Computed values

HSE06 hybrid DFT run on tetragonal CmTeF [P4/nmm] finished: calculated band gap E_g = 1.3 eV
r2SCAN+rVV10 run on tetragonal Bi5Sr8Te [I-4] finished: ⟨V_Bader⟩(Sr) = 22.0 Å^3, ⟨V_Bader⟩(Bi) = 56.7 Å^3, ⟨V_Bader⟩(Te) = 52.6 Å^3